According to r2SCAN with HSE06 band edges, interstitial S in tetragonal SiS2 (space group I-42d) (in the growth that favours it most) has a formation energy E_f of the defect with charge +3 for a Fermi level at the top of the valence band of 1.08 eV, a formation energy E_f of the defect with charge +2 for a Fermi level at the top of the valence band of 0.12 eV, a formation energy E_f of the defect with charge +1 for a Fermi level at the top of the valence band of 0.71 eV, a formation energy E_f of the defect with charge 0 for a Fermi level at the top of the valence band of 1.36 eV and a formation energy E_f of the defect with charge -2 for a Fermi level at the top of the valence band of 8.53 eV. At the DD-RSH-CAM level, a Mg interstitial in BaMg5Bi4 (space group P-3m1) (remark: further charges may be stable) shows an E(+1/+2) - E_VBM of 0.53 eV, an E_CBM - E(+1/+2) of 0.03 eV, an E(0/+1) - E_VBM of 0.56 eV and a donor ionization energy (0/+1) of 0.00 eV. According to r²SCAN, the (1 0 1) surface of DyB2C2 (space group P4/mbm) (Dy-terminated, with BC beneath) has a WF of 2.60 eV. According to r2SCAN+rVV10, the (1 0 0) surface of ordered Rb0.5Li0.5Br (space group Cmcm) (RbLiBr2-terminated, with RbLiBr2 beneath) has an ESS − EV (filled surface states) of 0.39 eV and a tensile surface stress τ averaged over in-plane directions of 0.0 N/m. At the r2SCAN+U level, the (110) surface of MgFeCrO4 (space group Imma) (ending in half a plane of Mg over 2 O) shows an average surface energy of the two slab faces of 1.39 J/m^2, an ESS − EV (filled surface states) of 0.19 eV and an average tensile surface stress (τ11 + τ22)/2 of 1.7 N/m. At the r2SCAN+rVV10 with HSE06 band edges level, Te-site Sb in zinc blende magnesium telluride (in the growth that favours it most) shows a midgap formation energy of 0.87 eV. According to r2SCAN+rVV10 with HSE06 band edges, Se-site F in TeSe2 (space group R-3m) has an E(0/+1) - E_VBM of 0.41 eV and a donor ionization energy (0/+1) of 0.00 eV. According to r²SCAN, Te-site Br neighboring a Cd vacancy defect in cadmium telluride has a lowest calculated energy vs. the NN pair (charge -1, separation 5.44 Å) of 0.40 eV.